Relaxed structures from a DFT study of ZrB2 (P6/mmm); AlB2-type structure, in tension along [10-10]

They can include metastable forms, forms that only their symmetry keeps from distorting, and reference structures, such as a clean host or a free molecule. Many lattices were held, and may come from another functional.

The crystal (ZrB2), relaxed in r2SCAN with its tensile strain held at 1% and its other strains free:
{"group": "Cmmm", "cell": {"a": 3.166, "b": 5.541, "c": 3.542}, "sites": [["B", "4j", 0, 0.3331, 0.5], ["Zr", "2a", 0, 0, 0]]}

The crystal (ZrB2), relaxed in r2SCAN with its tensile strain held at 2.5% and its other strains free:
{"group": "Cmmm", "cell": {"a": 3.164, "b": 5.624, "c": 3.529}, "sites": [["B", "4j", 0, 0.3325, 0.5], ["Zr", "2a", 0, 0, 0]]}

The crystal (ZrB2), relaxed in r2SCAN with its tensile strain held at 5% and its other strains free:
{"group": "Cmmm", "cell": {"a": 3.16, "b": 5.761, "c": 3.508}, "sites": [["B", "4j", 0, 0.3308, 0.5], ["Zr", "2a", 0, 0, 0]]}

The crystal (ZrB2), relaxed in r2SCAN with its tensile strain held at 7.5% and its other strains free:
{"group": "Cmmm", "cell": {"a": 3.153, "b": 5.898, "c": 3.482}, "sites": [["B", "4j", 0, 0.3271, 0.5], ["Zr", "2a", 0, 0, 0]]}

The crystal (ZrB2), relaxed in r2SCAN with its tensile strain held at 12.5% and its other strains free:
{"group": "Cmmm", "cell": {"a": 3.133, "b": 6.172, "c": 3.425}, "sites": [["B", "4j", 0, 0.3147, 0.5], ["Zr", "2a", 0, 0, 0]]}

The crystal (ZrB2), relaxed in r2SCAN with its tensile strain held at 8.75% and its other strains free:
{"group": "Cmmm", "cell": {"a": 3.148, "b": 5.967, "c": 3.467}, "sites": [["B", "4j", 0, 0.324, 0.5], ["Zr", "2a", 0, 0, 0]]}

The crystal (ZrB2), relaxed in r2SCAN with its tensile strain held at 10% and its other strains free:
{"group": "Cmmm", "cell": {"a": 3.143, "b": 6.035, "c": 3.453}, "sites": [["B", "4j", 0, 0.3211, 0.5], ["Zr", "2a", 0, 0, 0]]}

The crystal (ZrB2), relaxed in PBEsol with its tensile strain held at 1% and its other strains free:
{"group": "Cmmm", "cell": {"a": 3.155, "b": 5.52, "c": 3.498}, "sites": [["B", "4j", 0, 0.3332, 0.5], ["Zr", "2a", 0, 0, 0]]}

The crystal (ZrB2), relaxed in PBEsol with its tensile strain held at 2.5% and its other strains free:
{"group": "Cmmm", "cell": {"a": 3.153, "b": 5.602, "c": 3.485}, "sites": [["B", "4j", 0, 0.3328, 0.5], ["Zr", "2a", 0, 0, 0]]}

The crystal (ZrB2), relaxed in PBEsol with its tensile strain held at 5% and its other strains free:
{"group": "Cmmm", "cell": {"a": 3.148, "b": 5.739, "c": 3.463}, "sites": [["B", "4j", 0, 0.3314, 0.5], ["Zr", "2a", 0, 0, 0]]}

The crystal (ZrB2), relaxed in PBEsol with its tensile strain held at 7.5% and its other strains free:
{"group": "Cmmm", "cell": {"a": 3.144, "b": 5.875, "c": 3.437}, "sites": [["B", "4j", 0, 0.3283, 0.5], ["Zr", "2a", 0, 0, 0]]}

The crystal (ZrB2), relaxed in PBEsol with its tensile strain held at 10% and its other strains free:
{"group": "Cmmm", "cell": {"a": 3.136, "b": 6.012, "c": 3.406}, "sites": [["B", "4j", 0, 0.3231, 0.5], ["Zr", "2a", 0, 0, 0]]}

The crystal (ZrB2), relaxed in PBEsol with its tensile strain held at 12.5% and its other strains free:
{"group": "Cmmm", "cell": {"a": 3.126, "b": 6.149, "c": 3.379}, "sites": [["B", "4j", 0, 0.317, 0.5], ["Zr", "2a", 0, 0, 0]]}

The crystal (ZrB2), relaxed in PBEsol with its tensile strain held at 15% and its other strains free:
{"group": "Cmmm", "cell": {"a": 3.119, "b": 6.285, "c": 3.348}, "sites": [["B", "4j", 0, 0.3115, 0.5], ["Zr", "2a", 0, 0, 0]]}

The crystal (ZrB2), relaxed in PBEsol with its tensile strain held at 11.25% and its other strains free:
{"group": "Cmmm", "cell": {"a": 3.131, "b": 6.08, "c": 3.394}, "sites": [["B", "4j", 0, 0.3204, 0.5], ["Zr", "2a", 0, 0, 0]]}

The crystal (ZrB2), relaxed in RPBE with its tensile strain held at 1% and its other strains free:
{"group": "Cmmm", "cell": {"a": 3.186, "b": 5.576, "c": 3.551}, "sites": [["B", "4j", 0, 0.3332, 0.5], ["Zr", "2a", 0, 0, 0]]}

The crystal (ZrB2), relaxed in RPBE with its tensile strain held at 2.5% and its other strains free:
{"group": "Cmmm", "cell": {"a": 3.184, "b": 5.658, "c": 3.538}, "sites": [["B", "4j", 0, 0.3326, 0.5], ["Zr", "2a", 0, 0, 0]]}

The crystal (ZrB2), relaxed in RPBE with its tensile strain held at 5% and its other strains free:
{"group": "Cmmm", "cell": {"a": 3.179, "b": 5.796, "c": 3.517}, "sites": [["B", "4j", 0, 0.3311, 0.5], ["Zr", "2a", 0, 0, 0]]}

The crystal (ZrB2), relaxed in RPBE with its tensile strain held at 7.5% and its other strains free:
{"group": "Cmmm", "cell": {"a": 3.173, "b": 5.934, "c": 3.491}, "sites": [["B", "4j", 0, 0.3276, 0.5], ["Zr", "2a", 0, 0, 0]]}

The crystal (ZrB2), relaxed in RPBE with its tensile strain held at 12.5% and its other strains free:
{"group": "Cmmm", "cell": {"a": 3.154, "b": 6.21, "c": 3.433}, "sites": [["B", "4j", 0, 0.3157, 0.5], ["Zr", "2a", 0, 0, 0]]}

The crystal (ZrB2), relaxed in RPBE with its tensile strain held at 15% and its other strains free:
{"group": "Cmmm", "cell": {"a": 3.145, "b": 6.348, "c": 3.403}, "sites": [["B", "4j", 0, 0.3096, 0.5], ["Zr", "2a", 0, 0, 0]]}

The crystal (ZrB2), relaxed in RPBE with its tensile strain held at 8.75% and its other strains free:
{"group": "Cmmm", "cell": {"a": 3.168, "b": 6.003, "c": 3.476}, "sites": [["B", "4j", 0, 0.3247, 0.5], ["Zr", "2a", 0, 0, 0]]}

The crystal (ZrB2), relaxed in RPBE with its tensile strain held at 10% and its other strains free:
{"group": "Cmmm", "cell": {"a": 3.163, "b": 6.072, "c": 3.463}, "sites": [["B", "4j", 0, 0.3219, 0.5], ["Zr", "2a", 0, 0, 0]]}

The crystal (ZrB2), relaxed in RPBE with its tensile strain held at 10.92% and its other strains free:
{"group": "Cmmm", "cell": {"a": 3.16, "b": 6.123, "c": 3.451}, "sites": [["B", "4j", 0, 0.1803, 0.5], ["Zr", "2b", 0, 0.5, 0]]}
